r2SCAN predicts that interstitial chlorine in a stack of amorphous Al2O3 sandwiched between Ru(0001) electrodes (2.0 Å from the outermost atomic plane of the electrode at interface 1, 10.5×10¹³ cm⁻²) (remark: one site in one model) has an electron transfer to the electrode from the defect (QTAIM/Bader), number of electrons of -0.46, a shortest bond distance from the Cl atom, to a neighboring Ru of 2.460 angstrom and a Bader effective charge of the Cl atom (negative = electrons gained) of -0.52 e.